First-principles data

Calculations on Ir/Cu(100) (single adatom) with GGA-PBEsol (remark: the same calculation in r2SCAN+rVV10 missed its lab check on metal adatoms) yield an Eb of the adatom relative to the free atom (negative = bound) of -5.741 eV.

Calculations on Ag/W(110) (single adatom) with r2SCAN+rVV10 (remark: this method missed its lab check on metal adatoms) yield an Eb of the adatom relative to the free atom (negative = bound) of -3.171 eV.

With r2SCAN+rVV10, we obtain for a lone Co adatom on an Zn-doped Co(0001) surface (1/4 of top-layer sites substituted) (remark: this method missed its lab check on metal adatoms; the added element's arrangement is assumed) an Eb of the adatom relative to the free atom (negative = bound) of -3.826 eV.

With RPBE, we obtain for a single Mo adatom on Ru(0001) with Mn in a quarter of its top layer (remark: the same calculation in r2SCAN+rVV10 missed its lab check on metal adatoms; the added element's arrangement is assumed) an Eb of the adatom relative to the free atom (negative = bound) of -4.936 eV.